formula	system	method	remark	result
monoclinic hafnium(IV) oxide	palladium-on-hafnium substitution (Pd_Hf), lowest-energy configuration for each charge state	HSE06	the supercell may bias an open shell's anisotropy; not checked against measurements	change in charged-state formation energy at E_F = VBM, q = -1, hydrostatic ΔV/V = -1.5% 66 meV; change in charged-state formation energy at E_F = VBM, q = -1, hydrostatic ΔV/V = +1.5% -48 meV; E_form(ε_biax = -2%) − E_form(ε_biax = 0), (001) plane, q = -1, E_F = E_V 94 meV; E_form(ε_biax = +2%) − E_form(ε_biax = 0), (001) plane, q = -1, E_F = E_V -105 meV; formation energy relative to the unstrained crystal at -1% strain under [100] uniaxial stress, charge -1, Fermi energy at the valence band edge 65 meV; formation energy relative to the unstrained crystal at +1% strain under [100] uniaxial stress, charge -1, Fermi energy at the valence band edge -66 meV
polar Pca2₁ HfO2 with cation-site fractions of 6.25% Al and 6.25% Ta	(001) thin film under -2% epitaxial strain, equal biaxial, one Hf28Al2Ta2O64 SQS supercell, single-domain, Cartesian 1 along the longest lattice vector of the polar cell, 3 along +P with fluorite as the zero of polarization	LDA	not checked against measurements	second-order elastic constant C44 95 GPa; second-order elastic constant C55 100 GPa; second-order elastic constant C66 125 GPa
AlN glass	reaction Al-N + HCl → Al-Cl + H-N of one molecule with one Al-N bond, 3 typical bonds, averaged	PBE0-D3(BJ) on r²SCAN+rVV10 geometries	the same calculation in r2SCAN+rVV10 missed its lab check on reaction energies; a learned potential made the glass; the search is unsure in glasses with a metal; at some sites the attacked bond doesn't fully break	reaction energy ΔE referenced to the isolated molecule and the bare glass, negative if favorable 1.97 eV
hydroxylated monoclinic ZrO2(-111), with 4.5 bridging OH per nm²	MoO2Br2 adsorbed, 1.33 nm² cell, gas at 10 Pa	transition-state theory on ωB97M-V//r²SCAN+rVV10	not checked against measurements; includes a rearrangement of the surface; the adsorbed molecule has a nearly broken bond	common logarithm of the fraction of sites occupied by the intact molecule at equilibrium at 250 °C, disregarding reactions 0.0
amorphous In-Ga-Zn-O (In:Ga:Zn = 5:1:3)	Ga atom (bonded to 4 O; 3.06 Å from the defect) at interstitial H (charge -1; as H on metal; nearest metals Zn at 1.7 Å, Ga at 1.7 Å, Zn at 2.8 Å, Zn at 2.9 Å and Ga at 3.1 Å)	r2SCAN	not checked against measurements; a learned potential made the glass; usually not the lowest form at this charge; includes a lasting rearrangement of the glass; without the cell's charged background, about 0.2 eV higher per unit of positive charge; with the core hole its sign may differ	Ga 1s binding energy shift in the initial-state approximation, relative to the Ga mean in the pristine film -0.04 eV; Ga 1s binding energy shift in the initial-state approximation, relative to the same atom without the defect 0.07 eV
OH-terminated α-cristobalite SiO2(101) bearing 4.9 single Si–OH groups per square nanometer	N atom (in C9H17HfN2O3; bonded to 2 C and Hf; accepting an H bond from O; one of 2 alike) of the adsorbed product of the step O-Hf(C5H5)(NMe2)2* + O3 → O-Hf(C5H5)(NMe2)(NMeCH2-OOOH)* (earlier: HfCp(NMe2)3 binds at O-H and loses NMe2 as HNMe2), adsorbate coverage of 0.61 per nm²	r²SCAN ΔSCF on r²SCAN+rVV10 geometries	its lab check passed, but had no case like this; the product may have lower forms	N 1s core-level binding energy (CLBE, from the surface's pre-adsorption vacuum level, aligned to one measured peak) 403.66 eV
bare TiN(100) surface	reaction [C4H9S]* + W(CO)6 → [C4H9S]W(CO)5* + CO at a full inhibitor layer of butanethiol (bound by BuSH → C4H9S* + ½ H2; 5.6 per nm²), less one molecule per cell,, 1.78 nm² supercell	r²SCAN+rVV10	not checked against measurements; a higher saddle may lie on the way; a structure isn't fully relaxed; an unconfirmed saddle; the reference layer relaxed to a lower form	E_TS − E_IS, with the adsorbed state as initial state (IS) 3.00 eV
single gas-phase pair of neutral Ne and Hf atoms	for the lowest-energy unrestricted determinant found	scalar-relativistic CCSD(T)	unlike r2SCAN's	2M_S at R = 1 Å 2; 2M_S at R = 1.1 Å 2; 2M_S at R = 1.2 Å 2; 2M_S at R = 1.3 Å 2; 2M_S at R = 1.4 Å 2; 2M_S at R = 1.5 Å 2